According to MS0, Ti2CoIrGe2 (Pmc21) (remark: doubtful: it includes the strain energy of another functional's geometry) has an energy of mixing from TiIrGe and TiCoGe in the Pnma structure of 0.005 meV/atom.